Calculated properties

formula  space group  functional  remark  top optical phonon [cm-1]
monoclinic C₈H₆Se₂  P2₁/c, #14  HSE06+D3(BJ)  without LO-TO splitting  3260
rhombohedral PbGeS₂O₈  R-3m, #166  MACE-MPA-0 (machine-learned potential)  without LO-TO splitting  1081